DFT results

## gas-phase dissociation IrMeF⁺ (rearranged) → IrF⁺ + CH3
ωB97M-V//ωB97X-D3(BJ) results
remark: not checked against measurements
dissociation energy at 0 K: 3.38 eV

## amorphous Si3N4 with 4.3 NH2 and 4.3 NH per nm², reaction [CH3O3S]* + Hf(NMe2)4 → NMe2* + [CH3O3S]Hf(NMe2)3 (Hf(NMe2)4 = tetrakis(dimethylamido)hafnium) at a full inhibitor layer of methanesulfonic acid (bound by MeSO3H + NH2* → CH3SO3* + NH3; 3.4 per nm²), less one molecule per cell,, 1.16 nm² cell
rev-vdW-DF2//r²SCAN+rVV10 results
remark: not checked against measurements; an unconfirmed saddle; its edge-sharing tetrahedra may be unusually reactive; one patch of a glass that a learned potential made; the slab has a lower form
transition-state energy (relative to the separated reactants): 0.95 eV
activation barrier (from the adsorbed state): 1.79 eV

## adsorbed HfCl4 on hydroxylated bixbyite-type Y2O3(111), 3.1 bridging OH/nm², 0.52 intact molecules per nm²
r²SCAN+rVV10 results
remark: at best metastable, as a reacted form is lower in r2SCAN+rVV10; a bond of the surface opens
net Bader charge on the adsorbate: -0.37 e
vacuum level shift on adsorption: 1.32 eV

## oxygen vacancy in 5:1:3 amorphous In-Ga-Zn oxide (In:Ga:Zn cation ratio), S1 (168-atom structural model)
HISS + transition-state theory with r²SCAN prefactors results
remark: a learned potential made the glass; not checked against measurements; a lower path may be missing
activation energy of the defect's diffusivity (charge +2, 100 to 400 °C): 1.28 eV
log10 of the diffusivity's Arrhenius prefactor in cm²/s (charge +2, 100 to 400 °C): -2.9

## SnFI3⁻(g) → SnI3(g) + F⁻(g)
ωB97M-V//ωB97X-D3(BJ) results
remark: not checked against measurements
dissociation energy at 0 K: 3.88 eV

## amorphous InGaZnO4 (cooled at 270 K/ps), Zn atom (bonded to 3 O; to 4 O without the defect; 2.52 Å from the defect) at an O vacancy holding one H (charge -1; as H on metal; the missing O was bonded to 1 In, 1 Ga and 2 Zn; nearest metals Ga at 1.9 Å, Zn at 2.4 Å, Zn at 2.5 Å, In at 2.9 Å and Ga at 3.4 Å)
DFT (r2SCAN) results
remark: not checked against measurements; a learned potential made the glass; it may ionize in a larger cell; metals trap two of the electrons, and in HSE06 such forms are almost never as stable as charge +1; without the cell's charged background, about 0.2 eV higher per unit of positive charge; with the core hole its sign may differ
initial-state Zn 1s binding-energy shift (relative to its element's mean in the defect-free film): 0.84 eV
initial-state Zn 1s binding-energy shift (relative to the same atom without the defect): 0.55 eV

## bare (001) surface of C54-TiSi2, surface Ti atom (bonded to H and 8 Si, and to C and Al of the adsorbate; 0.1 Å above the adsorbate-free surface's top heavy atom) beside reacted AlMe2Cl (inserted into a surface bond), 0.64 nm⁻² coverage
RPBE ΔSCF on r²SCAN+rVV10 geometries results
remark: its lab check passed, but had no case like this; the thin slab distorts; the surface is metastable, as it has a lower form; its calibration, in a metal, may not carry over; other products may be lower
core-level Ti 2p3/2 binding energy (from the Fermi level, calibrated to one measured line): 454.02 eV

## reaction Ti(NH3)(Cp)* → Ti(Cp)* + NH3* on N/Ti-terminated TiN(100)
RPBE//rev-vdW-DF2 results
remark: the saddle has no imaginary mode on a rigid slab
activation barrier from the adsorbed reactant: 0.24 eV

## diamond cubic silicon, silver on a lattice site (Ag_Si), charge 0, spin 1/2, about Cs symmetry, nucleus: Si with 3 Si at 2.32 to 2.34 Å and 1 Ag at 2.45 Å, 4.0 Å from the atom with the most spin
PBEsol on HSE06 geometries results
remark: not the lowest state that a search found; not HSE06's ground state; may be spin-contaminated; sensitive to the k-mesh
net spin on the atom (in its Voronoi cell): 0.153 electrons

## reaction in water in which HO2⁻ retains its O–O bond while cleaving the Ge–O bond of a Ge(OH)3-OGe(OH)3 cluster used to model GeO2, 3 additional explicit water molecules, 1 M etchant, associative mechanism
LC-ωPBE-D3(BJ)/SMD//B3LYP-D4 results
remark: this method missed its lab check
Gibbs energy barrier at 25 °C (largest rise from the reactants or any minimum reached first): 43.4 kJ/mol
log10 of the Eyring rate per bond in s⁻¹ (25 °C, 1 mol/L of etchant): 5.2

## gas-phase reaction SiMe3(SH) → SiMe3 + SH
a collision-limit estimate on ωB97M-V//PBE0-D3(BJ) results
remark: not checked against measurements
log10 of an upper bound on the high-pressure rate constant in s⁻¹ (200 °C): -26.8
log10 of an upper bound on the high-pressure rate constant in s⁻¹ (300 °C): -19.1
log10 of an upper bound on the high-pressure rate constant in s⁻¹ (400 °C): -13.7

## aqueous half-reaction [Cu(C2H7NO)2(H2O)2]²⁺ + e⁻ ⇌ [Cu(C2H7NO)2]⁺ + 2 H2O, ligand, in any protonation state: ethanolamine
r²SCAN-D4/SMD//B3LYP-D4 with no outer waters and a literature proton hydration energy results
remark: the same calculation in ωB97M-V/SMD missed its lab check; the method's mean absolute error on like measurements is 0.26 V
standard reduction potential vs SHE: 0.15 V

## the aqueous cleavage of the Si-O bond of Si(OSiH3)(OH)2-OSiH3 (a cluster model of SiO2) by HF with HCl, 3 further explicit waters, etchant at 1 mol/L, its parts already together, associative path
LC-ωPBE-D3(BJ)/SMD//B3LYP-D4 results
remark: this method missed its lab check; in ωB97M-V/SMD it lies below a neighboring minimum, so is no barrier from that side
Gibbs energy of the second transition state relative to the separated reactants (H transfer, 25 °C): 40.6 kJ/mol
Gibbs energy of the third transition state relative to the separated reactants (H transfer, 25 °C): 38.6 kJ/mol

## 1,3-cyclohexadiene/Mo(110) adsorption system, chd: 1,3-cyclohexadiene
optB88-vdW//rev-vdW-DF2 results
remark: the same calculation in rev-vdW-DF2 missed its lab check on binding energies
harmonic free energy of adsorption at 10 Pa (200 °C): -1.16 eV
harmonic free energy of adsorption at 10 Pa (300 °C): -0.88 eV
harmonic free energy of adsorption at 10 Pa (400 °C): -0.60 eV

## wurtzite AlN co-doped with Zn (8.33% of cation sites) and Si (8.33% of cation sites), (0001) film, -2% biaxial strain, one Al40Zn4Si4N48 SQS, single-domain
DFT (r2SCAN) results
remark: not checked against measurements
elastic constant C11: 433 GPa
elastic constant C12: 167 GPa
elastic constant C13: 109 GPa
elastic constant C33: 434 GPa
elastic constant C44: 109 GPa

## regular Ga–O bond near the interface between amorphous In3GaZn2O8 and amorphous Al2O3 on top of it, 0.4 Å into the amorphous Al2O3 from interface 1, total charge 0, reaction: Ga-O + H2O → Ga-OH + H-O
hybrid DFT (HSE06) results
remark: one path at one site in one model; the end is hardly a minimum; the products have a lower arrangement; not checked against measurements
reverse barrier: 0.02 eV
reaction energy (final less initial state): 0.84 eV